{"compound": "aqueous [SeO₃(OH)]⁻ ion", "system": "tetrahedral shape, 2S + 1 = 1", "method": "B3LYP-D4/C-PCM with no outer waters", "maximum harmonic frequency ω_max [cm⁻¹]": 3704}
{"compound": "aqueous [Ga(C₅HF₆O₂)(H₂O)₄]²⁺ ion", "system": "octahedral, singlet, ligand bound by 2 carbonyl O; ligand, in any protonation state: hexafluoroacetylacetonate", "method": "B3LYP-D4/C-PCM with no outer waters", "maximum harmonic frequency ω_max [cm⁻¹]": 3783}